DFT results

GGA-PBE predicts that the rhombohedral AlLaH6 (11-20) surface (R-3m, rhombohedral) (9.7 Å slab) has an ionization potential of 5.28 eV.

HSE06 gives the rhombohedral AgYF4 (11-20) surface (R-3m, rhombohedral) (7.9 Å slab) an ionization potential of 7.55 eV.

GGA-PBEsol predicts that the orthorhombic In3PAs2 (010) surface (Imm2, orthorhombic) (6.4 Å slab) has an ionization potential of 5.04 eV.

HSE06@PBE predicts that the orthorhombic Cd2SeS (100) surface (Pmn21, orthorhombic) (4.3 Å slab) has an ionization potential of 6.47 eV.

rev-vdW-DF2 gives a (001) surface slab of SiO2 (≈9 Å thick, O → Te substitution at the outermost O sites) an ionization potential of 5.75 eV.

GGA-PBEsol predicts that the (10-10) surface of hexagonal-diamond Ge (P63/mmc) (10.4 Å film, hydrogen-capped) has an ionization potential of 4.28 eV.

GGA-PBEsol predicts that a sheet of W4S3O5 (remark: doubtful) has an ionization potential of 5.25 eV.

LDA gives a 2D sheet of monoclinic ZrHfS2Se2 (Cm, monoclinic) (1L) an ionization potential of 5.90 eV.

r²SCAN gives the (100) surface of In3PAsSb (Imm2) (6.5 Å film) an ionization potential of 4.87 eV.

HSE06@PBE gives the trigonal PdNa2C2 (11-20) surface (P-3m1, trigonal) (4.5 Å slab) an ionization potential of 3.87 eV.

GGA-PBEsol gives the (100) surface of Ga4AlAs5 (I-4) (13.6 Å film) an ionization potential of 4.37 eV.

GGA-PBE predicts that the orthorhombic SnSiO4 (010) surface (Cmmm, orthorhombic) (12.7 Å slab) has an ionization potential of 7.21 eV.